First-principles data

the SrLaPd$_{2}$As$_{2}$ (11-20) surface in P-3m1 (4.3 Å thick film) was studied in r²SCAN, where its calculated band gap equals 0.00 eV.
Within MS-PBEl, Be2Si2NAs3 in C2 is found to have a median energy of optical transitions of 4.849 eV.
Within PBEsol, a nickel-on-magnesium substitution in MgCN$_{2}$ in R-3m (substitution level 1/16) is found to have a cell spin magnetic moment of 2 μ_B and a maximum site-projected spin moment of 1.433 μ_B.
Within BEEF-vdW, the CoPdSi (100) surface in P4/nmm (3.5 Å thick film) is found to have a work function of 4.91 eV.